Q: What does PBE0-D3(BJ) give for gaseous Al(CH3)Cl2?
A: The dipole moment is 2.05 D, the HOMO energy is -8.89 eV, the calculated HOMO-LUMO gap is 7.95 eV, the zero-point energy is 101.7 kJ/mol and the standard entropy at 298 K is 331 J/(mol K).

Q: What does DFT-r2SCAN give for an Ru atom occupying an Ni site in amorphous Ni₆₀Nb₄₀ (mean of the per-site values) (remark: not checked against measurements; a learned potential made the glass; only 2 sites gave a value)?
A: The substitution energy (against bulk Ru and bulk Ni) is 0.09 eV.

Task: estimate the DFT-PBEsol result for the band of the antisymmetric Hf-Cl stretch of Cl bonded to Hf (mixed with the torsion of OH bonded to Si; one mode per cell) at the reacting site before the step O-HfCl3* + N2H4 → O-HfCl2(NHNH2)* + HCl (earlier: HfCl4 binds at O-H and loses Cl as HCl) on SiO₂(101) (α-cristobalite, 4.9 single silanols/nm²) (1.6 nm² supercell) (remark: not checked against measurements; less sure, as it couples to atoms that were held; rough, from few k-points).
Answer: infrared intensity (per cell, summed over both in-plane directions) 230 km/mol

Task: estimate the HSE06 on r2SCAN geometries (VASP) result for one Si atom replacing one C atom at the (5,3)-type triple Shockley SF on (0001) in SiC (space group P6₃mc, No. 186) (4H polytype, Zhdanov notation read towards the Si face, charge state 0) (remark: not checked against measurements).
Answer: segregation energy (on the site nearest the fault plane, negative if bound, from the bulk's cubic site) 0.006 eV